Computed values

MgTe (space group R3m)
functional: r2SCAN+rVV10 and r2SCAN
most intense Raman peak: 239 cm-1
percent of the area under the Raman spectrum due to the strongest band: 41
Raman efficiency of the strongest peak: 11 ×10⁻⁹ per cm per sr
total Raman scattering efficiency: 26 ×10⁻⁹ per cm per sr
mean ε∞: 4.96

Mg5CdS6 (space group C2/m)
functional: r2SCAN meta-GGA
most intense Raman peak: 223 cm-1
percent of the area under the Raman spectrum due to the strongest band: 14
Raman efficiency of the strongest peak: 28 ×10⁻⁹ per cm per sr
total Raman scattering efficiency: 190 ×10⁻⁹ per cm per sr
mean ε∞: 5.28